Calculated properties

At the DFT-HSE06 level, a neutral Se-on-Ag antisite defect (site 1 of 2) in Ag2MgTeSe4 in #74 (32-site supercell) (remark: doubtful) shows a density of states within about 0.4 eV of the Fermi level of 0.146 states/eV per atom. According to DFT-HSE06, the (100) surface plane of SnSc5Te5 in #12 (6.1 Å thick) has a work function of 4.0 eV. At the DFT-r2SCAN level, Pd4Ni2Si5Ge3 in Cm shows a volume of 15 Å³ per atom. According to DFT-r2SCAN, Sr6Sb3O2 in #139 has a density of states within about 0.4 eV of the Fermi level of 0.578 states/eV per atom. According to DFT-PBEsol, a neutral vacancy on the Ni sublattice in GaZnNi in #47 (36-site supercell) has a density of states within about 0.4 eV of the Fermi level of 0.378 states/eV per atom. At the DFT-PBEsol level, WP4 in C2/c shows a bulk modulus of 154 GPa. At the GFN1-xTB (tight binding) level, MoSi5C6 in #156 shows a density of states within about 0.4 eV of the Fermi level of 0.167 states/eV per atom. At the PBEsol+DMFT level, Pd4Ti2ZrSb4 in #121 shows a largest lasting moment of a d shell in the paramagnet of 0.045 μB and a largest instantaneous moment of a d shell of 1.617 μB.